DFT results

| Compound | Functional | Energy relative to the initial configuration [eV] |
|---|---|---|
| Si: the Si(001) surface with 2 Cl and 2 H added, structure e47256 | PBEsol | 0.35 |
| HfO2: the (−111) surface of monoclinic HfO2 with 2 F, 2 N, 1 O and 1 H added, structure 5acadf | PBEsol | -9.06 |